bare (111)-oriented iridium surface, Cl atom (bonded to 3 Ir of the surface) of reacted SiMe2Cl2 (split into C2H6ClSi (on Ir) and Cl (on Ir)), surface coverage 0.98 nm⁻²
functional: r²SCAN+rVV10
remark: other products may be lower
shortest bond length Cl-Ir (to the surface): 2.44 Å
longest bond length Cl-Ir (to the surface): 2.52 Å
height above the adsorbate-free surface's top heavy atom: 1.9 Å